DFT-r2SCAN gives an O atom (bonded to 1 In, 2 Ga and 1 Zn; 2.29 Å from the defect) at interstitial H (charge -1; as a hydroxyl; nearest metals Zn at 2.5 Å, Ga at 2.6 Å, In at 2.7 Å, Zn at 2.8 Å and Ga at 3.0 Å) in a-InGaZnO4 at a low density of 5.53 g/cm³ (remark: such values missed their lab check; a learned potential made the glass; the structure isn't a minimum in HSE06; metals trap two of the electrons, and in HSE06 such forms are almost never as stable as charge +1; includes a lasting rearrangement of the glass) a quadrupole coupling C_Q of ¹⁷O of -2.14 MHz and a field-gradient asymmetry η of 0.77.